Ir6MnTa (space group No. 123) (UUD spin structure) was studied in DFT (LDA), where its magnetic moment per atom equals 0.11 μ_B/atom.